First-principles data

When Au on Ti's site in tetragonal PbTiO3 in P4mm is calculated with DFT-HSE06, the d_NN(Au–O) at q = +1 is 1.93 angstrom, the Au displacement from the ideal lattice site, charge state +1 is 0.39 angstrom, the d_NN(Au–O) at q = 0 is 1.98 angstrom, the Au displacement from the ideal lattice site, charge state 0 is 0.24 angstrom, the d_NN(Au–O) at q = -1 is 1.97 angstrom and the Au displacement from the ideal lattice site, charge state -1 is 0.26 angstrom. When interstitial Au in MgAl2O4 spinel in Fd-3m is calculated with DFT-r2SCAN, the d_NN(Au–O) at q = +5 is 1.98 angstrom, the d_NN(Au–O) at q = +3 is 1.86 angstrom, the d_NN(Au–O) at q = +2 is 1.86 angstrom, the d_NN(Au–O) at q = +1 is 1.88 angstrom and the d_NN(Au–O) at q = -1 is 2.25 angstrom.